AlSCl (space group P3m1), sheet, 1 layer; HSE06+D3; cleaving energy 0.2 J/m2
intermetallic Y3UBi4 (space group Pm-3m); DFT-r2SCAN; electronic density of states near the Fermi level (within about 0.4 eV) 0.493 states/eV per atom; spin polarisation in the vicinity of the Fermi level 77.72 %; GH 34.59 GPa; Young's modulus (Voigt–Reuss–Hill average) 86.23 GPa; largest single-site spin moment (m_max) 2.682 μ_B; ΔE_mix vs. Fm-3m UBi and Fm-3m YBi 8.631 meV per atom
Eu (space group P63/mmc), (10-10) surface, 9.9 Å film; DFT-HSE06; computed Eg 0.0 eV; vs experimental value: bulk Eu (phase not stated): band gap 0 eV (metallic, no gap)
EuC2 (space group I4/mmm), (100) surface, 3.8 Å film; DFT-r2SCAN; magnetic moment 2.3 Bohr magnetons per atom